Simulation summary

Q: What does HSE06 give for Re4Si7 (space group Cm)?
A: The computed electronic band gap is 0.32 eV.
Experimentally, ReSi1.75 (alloy) has a band gap of 0.16 eV (single crystal, thermal gap from resistivity slope above 300 K, current along a, intrinsic resistivity).

Task: estimate the HSE06 result for CCeNa2O7P (space group P21/m).
Answer: computed electronic band gap 4.55 eV

Task: estimate the r2SCAN result for Ag10CaGa2 (space group Fmmm).
Answer: Drude plasma frequency 5.45 eV, rms band velocity at the Fermi level 8.63 ×10⁵ m/s, resistivity–mean free path product (ρλ) 15.0 ×10⁻¹⁶ Ω m², minimum plasma frequency 5.13 eV, maximum plasma energy ħω_p 5.65 eV and resistivity × MFP along the best axis 13.8 ×10⁻¹⁶ Ω m²

Task: estimate the r2SCAN shifted to the HSE06 gap result for Cu2Se2TeZr (space group C2/m).
Answer: computed E_onset − E_g 0.35 eV, direct absorption edge (α = 10 μm⁻¹) 1.80 eV, absorption coefficient at 589 nm from direct transitions 16 per μm and η_max of an ideal 0.5 μm thick solar cell (direct transitions only) 16.9 %

Task: estimate the r2SCAN+rVV10 result for KCaBr3 (potassium calcium bromide) (space group Cmcm).
Answer: electron effective mass m_e* along the a direction 0.45 mₑ, electron m* (∥ b) 0.99 mₑ and electron mass parallel to the c-axis 1.9 mₑ

Task: estimate the r2SCAN result for Ni5RuSc6 (space group Cmmm).
Answer: absorption cross section per unit volume of a small sphere in water from 400 to 700 nm 19 μm²/μm³ and absorption cross section per unit volume of a small sphere in water from 700 to 1350 nm 8.4 μm²/μm³

Task: estimate the r2SCAN+rVV10 result for As3Ba4KO (space group I4/mcm).
Answer: mean atoms-in-molecules (AIM) basin volume for K 21.8 Å3, mean atoms-in-molecules (AIM) basin volume for Ba 28.8 Å3, mean atoms-in-molecules (AIM) basin volume for As 41.0 Å3 and mean atoms-in-molecules (AIM) basin volume for O 18.3 Å3

Q: What does r2SCAN+rVV10 give for La3Bi2S (space group P-3m1)?
A: The first-neighbor distance r(La–S) is 3.05 Å and the first-neighbor distance r(La–Bi) is 3.26 Å.

Task: estimate the HSE06 result for O3Rb2V (space group Cmcm).
Answer: computed minimum direct band gap 3.57 eV

Q: What does r2SCAN give for GaNbRh (space group P-6m2)?
A: The volume is 15.3 Å^3/atom.

Task: estimate the r2SCAN+rVV10 result for As2La5Si2 (space group Cmce).
Answer: d_NN(Si–Si) 2.53 Å and first-neighbor distance r(La–As) 3.10 Å

Task: estimate the r2SCAN+rVV10 result for AsSSn3Te (space group P21/m).
Answer: imaginary dielectric function ε_2 (interband only) at 0.5 eV 44, imaginary dielectric function ε_2 (interband only) at 0.75 eV 11, imaginary dielectric function ε_2 (interband only) at 1 eV 6.6, imaginary dielectric function ε_2 (interband only) at 1.25 eV 8.4, imaginary dielectric function ε_2 (interband only) at 1.5 eV 15 and imaginary dielectric function ε_2 (interband only) at 2 eV 18

Task: estimate the r2SCAN result for ZrTiZn6 (space group P-6m2).
Answer: optical reflectivity R at 450 nm 49 %, optical reflectivity R at 550 nm 49 %, optical reflectivity R at 633 nm 50 % and optical reflectivity R at 650 nm 53 %

Task: estimate the r2SCAN result for Au2Sn3 (space group P63/mmc).
Answer: first-neighbor distance r(Au–Sn) 2.81 Å

Q: What does r2SCAN give for KBaHg6 (space group P-6m2)?
A: The real part ε_1 of the complex permittivity for 633 nm light is -3.4 and the imaginary part of the dielectric constant at a wavelength of 633 nm is 3.5.

Task: estimate the r2SCAN result for Ag4Au8Ca (space group I4/mmm).
Answer: enthalpy of formation -0.18 eV/atom

Task: estimate the r2SCAN result for AgF6Na (space group R-3).
Answer: volume 13.8 Å^3/atom

Task: estimate the r2SCAN result for Ca2Rh5Ga2Sb (space group P4/mbm).
Answer: bare Drude plasma energy 3.55 eV, lowest principal unscreened plasma frequency 2.49 eV, lowest volume plasmon energy E_p 12.74 eV, localized surface plasmon resonance quality factor −ε_1/ε_2 at 633 nm 0.25, absorptance averaged over the solar spectrum in the opaque limit 45 % and VLT (10 nm film) 31 %

Q: What does r2SCAN give for SrMg2In9 (space group P4/mmm)?
A: The absorption cross section per unit volume of a small sphere in water from 400 to 700 nm is 6.8 μm²/μm³ and the absorption cross section per unit volume of a small sphere in water from 700 to 1350 nm is 1.2 μm²/μm³.

Q: What does r2SCAN+rVV10 give for C5HF4N (space group Pnma)?
A: The valence-band separation E_v1 − E_v2 is 0.00 eV.

Q: What does r2SCAN give for Pt4CuGa (space group C2/m)?
A: The imaginary dielectric function ε_2 (interband only) at 0.5 eV is 50, the imaginary dielectric function ε_2 (interband only) at 0.75 eV is 37, the imaginary dielectric function ε_2 (interband only) at 1 eV is 32, the imaginary dielectric function ε_2 (interband only) at 1.25 eV is 29, the imaginary dielectric function ε_2 (interband only) at 1.5 eV is 24 and the imaginary dielectric function ε_2 (interband only) at 2 eV is 18.

Task: estimate the r2SCAN+U result for MnCrO4 (manganese chromate) (space group C2/m).
Answer: magnetic moment per atom 0.00 μ_B/atom
In experiments on Mn0.5Cr0.5O2 (alloy, orthorhombically distorted rutile, CaCl2 type, Pnnm), the saturation moment per atom is 0.107 μB.

Task: estimate the r2SCAN+rVV10 result for AgCl8Cu2Zr (space group P-1).
Answer: first-neighbor distance r(Cu–Cl) 2.23 Å, first-neighbor distance r(Zr–Cl) 2.45 Å and first-neighbor distance r(Ag–Cl) 2.64 Å

Q: What does r2SCAN give for Ba4IrO8Ti (space group Cmmm)?
A: The electron m* (∥ b) is 7.3 mₑ and the electron effective mass m_e* along the a direction is 26 mₑ.

Task: estimate the r2SCAN+U shifted to the HSE06 gap result for MnO4V (space group Cm).
Answer: computed E_onset − E_g 0.23 eV, direct absorption edge (α = 10 μm⁻¹) 2.40 eV, absorption coefficient at 589 nm from direct transitions 0.00 per μm and η_max of an ideal 0.5 μm thick solar cell (direct transitions only) 16.0 %

Task: estimate the r2SCAN+rVV10 result for BaVSe3 (space group P21/m).
Answer: fully spin-polarised energy range at the top of the valence band 0.13 eV and fully spin-polarised energy range at the bottom of the conduction band 0.49 eV

Task: estimate the r2SCAN result for Al4Ni2ScY (space group Amm2).
Answer: DOS(E_F) 0.41 per eV per atom

Task: estimate the r2SCAN result for Hf5C4N (space group Immm).
Answer: imaginary dielectric function ε_2 (interband only) at 0.5 eV 19, imaginary dielectric function ε_2 (interband only) at 0.75 eV 9.9, imaginary dielectric function ε_2 (interband only) at 1 eV 6.2, imaginary dielectric function ε_2 (interband only) at 1.25 eV 9.0, imaginary dielectric function ε_2 (interband only) at 1.5 eV 8.6 and imaginary dielectric function ε_2 (interband only) at 2 eV 10

Q: What does r2SCAN give for Ni4SbZn (space group C2/m)?
A: The real part ε_1 of the complex permittivity for 633 nm light is -5.7 and the imaginary part of the dielectric constant at a wavelength of 633 nm is 12.

Q: What does HSE06 give for Cl2HgV (space group P-3m1)?
A: The magnitude of the largest V magnetic moment within atomic spheres is 2.47 Bohr magnetons.

Task: estimate the r2SCAN result for the Mössbauer signal from 99Ru nuclei in Nb4Ru5Zn (space group P4/mmm).
Answer: average isomer shift relative to Ru metal -0.08 mm/s

Task: estimate the r2SCAN result for Ti2NiAu (space group P4mm).
Answer: enthalpy of formation -0.37 eV/atom